Sr2AgCdSnBi (#156) | r2SCAN | shear modulus: 25 GPa | Young's modulus: 61 GPa
Cr3ZnN (#115), double counting: fixed, bands: pbesol, kelvin: 600 | PBEsol+DMFT at 600 K with a fixed double counting, paramagnetic | paramagnet's gap by DMFT: 0.0 eV | paramagnet's largest lasting local moment along one axis by DMFT: 2.90 μB | largest instantaneous local moment along one axis by DMFT: 3.29 μB
CuNi2O3 (#40) | HSE06 | mean altermagnetic splitting in HSE06: 0.071 eV
Na4CdO3 (Cc) | r2SCAN+rVV10 | net moment: 0.00 μB per atom
MgCo2Si4O10F2 (#1) | r2SCAN+U+rVV10 | energy of formation: -2.82 eV per atom
In2SiO5 (#58) | r2SCAN | calculated band gap: 2.83 eV
Li5N (C2/m) | r2SCAN | volume: 14.4 Å³ per atom
AgInZrTe4 (#91) | r2SCAN+rVV10 | density: 6.20 g/cm³ | energy above competing phases: 75 meV/atom | cohesive energy: 3.68 eV/atom